{"formula": "P21/c Hf₀.₂₅Zr₀.₇₅O₂ with 6.25% of the cations replaced by La, charge-balanced by O vacancies at 1.56% site concentration", "case": "σ = 0, single SQS configuration, Zr₂₃Hf₇La₂O₆₃", "xc": "r²SCAN+rVV10", "effective coordination number of O": 3.4, "average bond distance of O to its bonded neighbors [Å]": 2.145}
{"formula": "ZrO₂ in the tetragonal P42/nmc structure with Ga replacing 6.25% of the cations, charge-balanced by vacancies on 1.56% of the O sites", "case": "coherent with the (001) plane of the polar phase at -3% biaxial strain, in its own most stable orientation, one SQS supercell (Zr₃₀Ga₂O₆₃)", "xc": "r²SCAN+rVV10", "effective coordination number of O": 3.1}